V_O + 2H defect close to the orthorhombic Hf0.5Zr0.5O2(100)/amorphous SiO2 interface, at a depth of 1.8 Å in orthorhombic Hf0.5Zr0.5O2, measured from interface 1 / HISS (remark: one site in one model; a metastable level in HSE06; the passivant doesn't stay bonded at the defect; the defect moves or rebonds away from this site; a nearby site is lower; a lower state of another sort isn't counted; the same calculation in HSE06 missed its lab check) / CTL (+4/+2) relative to the o-Hf0.5Zr0.5O2 VBM 4.60 eV
H_i near the o-Hf0.5Zr0.5O2(100)/a-Al2O3 interface, within amorphous Al2O3, 2.1 Å off interface 2, attached to 1 O in charge state q = +1, to 1 Al in charge state q = -1 / TASK (remark: one site in one model; the same calculation in HSE06 missed its lab check) / CTL (+1/-1) relative to the o-Hf0.5Zr0.5O2 VBM 3.39 eV